Compound; Case; Method; Remark; ²⁷Al Fermi contact coupling A_iso [MHz]; ²⁷Al anisotropic hyperfine constant b (A∥ = a + 2b) [MHz]
2H-AlN; B_Al–Mg_Al center, charge +1, spin 1, about Cs symmetry, nucleus: Al with 4 N at 1.87 to 1.92 Å, 1.92 Å from the atom with the most spin; DD-PBE0 on HSE06 geometries; the isotropic part lacks core polarization; -12.1; 0.61
sapphire (Al₂O₃); Hf_Al–Vac_O center, charge -2, spin 1/2, about C1 symmetry, nucleus: Al with 5 O at 1.85 to 2.13 Å, 2.59 Å from the atom with the most spin; r²SCAN on HSE06 geometries; the isotropic part lacks core polarization; 60.8; 7.36